DFT results

Formula & Space group & Method & Remark & E_form [eV/atom] \\
\hline
Hf2P2TeSe & Imm2 & DFT-LDA & doubtful: it includes the strain energy of another functional's geometry & -1.02 \\
Au2CdSiTe4 & I-42m & DFT-LDA & doubtful: it includes the strain energy of another functional's geometry & -0.04 \\
Ta3NbW4 & P4/mmm & LAK & - & -0.05 \\
Sr2InO3Cl & P4/nmm & WC & doubtful: it includes the strain energy of another functional's geometry & -2.36 \\
Rh4NiPtAl6 & I4/mmm & OFR2 & doubtful: it includes the strain energy of another functional's geometry & -0.97 \\
Fr2LuAgI2Br4 & I4/mmm & DFT (PBEsol) & - & -1.55 \\
Ba4N2HI & R-3m & r2SCAN meta-GGA & - & -0.99 \\
NbMo2AlC2 & P63/mmc & SevenNet-0 (machine-learned potential) & - & -0.35 \\